GGA-PBE predicts that the (11-20) surface of TiMoN2 (space group P-6m2) (7.2 Å film) has a specific surface energy of 2.0 J/m2.

GGA-PBE gives the (110) face of CHfNZr (space group P4/mmm) (9.2 Å thick) a specific surface energy of 1.4 J/m2.

GGA-PBE gives the (111) surface of NaPb3 (space group Pm-3m) (16.8 Å film) (remark: doubtful: it includes the strain energy of another functional's geometry) a specific surface energy of 0.3 J/m2.

PET-OMat-S (machine-learned potential) gives the (110) face of L10 FeNi (space group P4/mmm) (8.7 Å thick) a specific surface energy of 2.5 J/m2.

DFT-LDA predicts that the (100) surface of Cd3Hg2Se5 (space group I-4m2) (6.5 Å film) (remark: doubtful: it includes the strain energy of another functional's geometry) has a specific surface energy of 0.4 J/m2.

GGA-PBE gives the (110) surface of WMo6 (space group C2/m) (8.7 Å film) a specific surface energy of 3.0 J/m2.

GGA-PBE predicts that the (0001) face of K3P (space group P6_3/mmc) (15.2 Å thick) has a specific surface energy of 0.2 J/m2.

DFT-LDA gives the (11-20) surface of SrCaBr4 (space group R-3m) (10.4 Å film) a specific surface energy of 0.4 J/m2.

GGA-PBE predicts that the (010) face of ordered Ta0.75Nb0.25 (space group Cmmm) (9.4 Å thick) has a specific surface energy of 2.3 J/m2.

GGA-PBE gives the (001) face of B20 NiSi (8.9 Å thick) (remark: doubtful: it includes the strain energy of another functional's geometry) a specific surface energy of 0.8 J/m2.

r²SCAN gives the (11-20) face of PTa (space group P-6m2) (9.9 Å thick) (remark: doubtful: it includes the strain energy of another functional's geometry) a specific surface energy of 2.7 J/m2.

r²SCAN predicts that the (11-20) face of LuNaS2 (space group R-3m) (7.7 Å thick) has a specific surface energy of 0.9 J/m2.

MACE-MPA-0 (machine-learned potential) gives the (11-20) face of AlO3Y (space group R-3c) (10.5 Å thick) a specific surface energy of 1.2 J/m2.

As measured, O3Y2 (cubic, Ia-3) has a mean surface energy of 1.66 J/m² (surface enthalpy). MACE-MPA-0 (machine-learned potential) predicts that the (010) face of O3Y2 (space group Pccn) (6.1 Å thick) has a specific surface energy of 0.9 J/m2.

In experiments on Mo (Im-3m), the mean surface energy is 1.96 J/m² (at melting point). GGA-PBE gives the (110) face of bcc Mo (17.6 Å thick) (remark: doubtful: it includes the strain energy of another functional's geometry) a specific surface energy of 2.9 J/m2.

DFT-LDA predicts that the (100) face of ordered Cd0.4Zn0.6Se0.8Te0.2 (space group Imm2) (4.2 Å thick) (remark: doubtful: it includes the strain energy of another functional's geometry) has a specific surface energy of 0.4 J/m2.

vdW-DF-cx gives the (110) face of BC2P (space group P222_1) (8.6 Å thick) (remark: doubtful: it includes the strain energy of another functional's geometry) a specific surface energy of 2.5 J/m2.

GGA-PBEsol predicts that the (100) face of Ge2NiPd (space group Pmn2_1) (5.3 Å thick) has a specific surface energy of 1.4 J/m2.

MACE-MPA-0+D3(BJ) (machine-learned potential) gives the (0001) face of GaInO3 (space group R-3) (18.8 Å thick) a specific surface energy of 1.5 J/m2.

r²SCAN gives the (100) face of Lu4OS5 (space group C2) (14.7 Å thick) a specific surface energy of 0.7 J/m2.

PW91 gives the (110) surface of fluorite-type PtAl2 (space group Fm-3m) (8.4 Å film) (remark: doubtful: it includes the strain energy of another functional's geometry) a specific surface energy of 1.3 J/m2.

revPBE gives the (111) face of L12 Ag3Mg (space group Pm-3m) (7.1 Å thick) (remark: doubtful: it includes the strain energy of another functional's geometry) a specific surface energy of 0.6 J/m2.

PBEsol+D3(BJ) predicts that the (110) face of chalcopyrite AgInSe2 (space group I-42d) (6.6 Å thick) (remark: doubtful: it includes the strain energy of another functional's geometry) has a specific surface energy of 0.5 J/m2.

GGA-PBEsol gives the (10-10) face of wurtzite InN (12.3 Å thick) a specific surface energy of 1.4 J/m2.

RPBE predicts that the (001) surface of rock-salt HfN (space group Fm-3m) (4.5 Å film) (remark: doubtful: it includes the strain energy of another functional's geometry) has a specific surface energy of 1.4 J/m2.

PET-OMAD-S (machine-learned potential) predicts that the (10-10) face of ordered LiMg0.5Zn0.5Ag2 (space group R-3m) (5.3 Å thick) has a specific surface energy of 1.0 J/m2.

r²SCAN gives the (110) face of MgTi (space group Pm-3m) (9.4 Å thick) a specific surface energy of 1.2 J/m2.

GGA-PBEsol predicts that the (11-20) surface of Al2NP (space group R-3m) (9.4 Å film) has a specific surface energy of 0.4 J/m2.

Experiment gives Al2O3 (R-3c) a mean surface energy of 1 J/m² (from equilibrium with liquid nickel, sessile drop). MACE-MPA-0+D3(BJ) (machine-learned potential) predicts that the (0001) face of alpha-Al2O3 (8.7 Å thick) has a specific surface energy of 2.0 J/m2.

EAM (force field) predicts that the (110) face of beta-AlPt (6.5 Å thick) has a specific surface energy of 1.5 J/m2.

PET-OMat-S (machine-learned potential) predicts that the (100) face of O4TiV (space group I-4m2) (7.5 Å thick) has a specific surface energy of 0.5 J/m2.

GGA-PBE predicts that the (010) face of Pt3Se2Te4 (space group Cm) (4.0 Å thick) has a specific surface energy of 0.3 J/m2.